| Crystal | Space group | Theory | Remark | Enthalpy of formation [eV per atom] | measured |
|---|---|---|---|---|---|
| Sn2Mo2SSe7 | P3m1 | HSE06 | doubtful: it includes the strain energy of another functional's geometry | -0.29 | - |
| YTi2Al4 intermetallic | I4/mmm | MACE-MPA-0 (machine-learned potential) | - | -0.44 | - |
| Ta2Al intermetallic | P63/mmc | PET-OMat-S (machine-learned potential) | - | -0.10 | Ta2Al (P42/mnm): formation enthalpy = -34.2 kJ/mol (298 K, Knudsen effusion mass spectrometry) |
| MgB2O4 (magnesium metaborate) | C2/c | PBEsol | - | -2.61 | - |